[RPBE] Ni (nickel) [Fm-3m], N–vacancy complex, ferromagnetic, N next to 5 Ni: minimum N-Ni distance = 1.83 Å, N–vacancy distance (vacancy on the nearest ideal Ni site) = 1.76 Å